First-principles data

ωB97X predicts that GdGa3O6 (space group C2/m) has a largest spin moment on one atom of 6.828 μB.

PBEsol predicts that a neutral potassium-site vacancy (v_K) in KVCl6 (space group F-43m) (32-site supercell) has a largest spin moment on one atom of 0.047 μB.

r2SCAN predicts that a tantalum-for-copper substitution (TaCu) in delafossite copper aluminum oxide (space group R-3m) (25% Ta substitution) (remark: doubtful) has a largest spin moment on one atom of 0.560 μB.

r2SCAN predicts that gadolinium disulfide (space group P2_1/c) has a largest spin moment on one atom of 7.003 μB.

r2SCAN+rVV10 gives K2MnI6 (space group Fm-3m) a largest spin moment on one atom of 3.753 μB.

PBEsol predicts that PdBi2MnO6 (space group R3) (remark: not the ground state; doubtful: the moment doesn't fit the electron count, so bands are partly filled on this k-mesh) has a largest spin moment on one atom of 2.192 μB.

HLE16 gives Tl2ReCl2Br4 (space group C2/m) (remark: not the ground state) a largest spin moment on one atom of 2.539 μB.

HSE06 gives NbVO4 (space group Cmcm) a largest spin moment on one atom of 1.853 μB.

r2SCAN predicts that NaLi2CrO4 (space group I-42m) has a largest spin moment on one atom of 0.839 μB.

LDA gives CaCrP2O7 (space group P-1) (remark: not the ground state) a largest spin moment on one atom of 3.978 μB.

r2SCAN+rVV10 predicts that a freestanding sheet of CrTe2I (space group C2/m) (2 ML) has a largest spin moment on one atom of 3.332 μB.

r2SCAN predicts that an arsenic-for-copper substitution (AsCu) in rhombohedral ScCuO2 (1 of 7 replaced) (remark: doubtful: differences from other cells or methods may come from unequal k-meshes, smearings or other settings) has a largest spin moment on one atom of 0.330 μB.